Simulation summary

Calculations on interstitial H near the interface of nitrided SiO2 on 4H-SiC(11-20) (1.5 Å into the 4H-SiC from interface 2, bonded to 1 N at charge +1, bonded to 2 Si at charge -1) with r2SCAN (remark: one site in one model; a metastable level in HSE06; the same calculation in HSE06 missed its lab check) yield a transition level above valence band of 4H-SiC (+1/0) of 1.42 eV.